NaBeP (P-6m2) | r²SCAN | magnetic moment per atom 0.00 Bohr magnetons per atom
SrZnSbH (Pmn2₁) | HSE | magnetic moment per atom 0.00 Bohr magnetons per atom
Rb2AgIrF6 (Fm-3m) | r²SCAN | magnetic moment per atom 0.00 Bohr magnetons per atom
cesium nickel chloride (P6₃/mmc) | r²SCAN+U | magnetic moment per atom 0.00 Bohr magnetons per atom
Tl2BaO4 (Pnma) | r²SCAN | magnetic moment per atom 0.00 Bohr magnetons per atom
ThCo₄Ni (P6̄m2) | r²SCAN | magnetic moment per atom 0.96 Bohr magnetons per atom
CuIrS₃ (Cmc2₁) | r²SCANh | magnetic moment per atom 0.00 Bohr magnetons per atom
NaZnAs (P4/nmm) | r²SCAN+rVV10 | magnetic moment per atom 0.00 Bohr magnetons per atom
K₂PtAt₆ (I4/mmm) | r²SCAN+rVV10 | magnetic moment per atom 0.00 Bohr magnetons per atom
NaBeN (Cmce) | r²SCAN+rVV10 | magnetic moment per atom 0.00 Bohr magnetons per atom
Ba3RhO5 (P4/mmm) | r²SCAN (remark: the magnetic order is undecided) | magnetic moment per atom 0.00 Bohr magnetons per atom
Fe6Rh2N (I4/mmm) | r²SCAN | magnetic moment per atom 2.18 Bohr magnetons per atom
SrGdMo2O6 (P21) | r²SCAN+U | magnetic moment per atom 0.00 Bohr magnetons per atom
RbAlCl₄ (Pnma) | r²SCAN+rVV10 | magnetic moment per atom 0.00 Bohr magnetons per atom
strontium monogermanide (Pnma) | r²SCAN | magnetic moment per atom 0.00 Bohr magnetons per atom
Sr₂ScOsO₆ (P2₁/m) | r²SCAN | magnetic moment per atom 0.00 Bohr magnetons per atom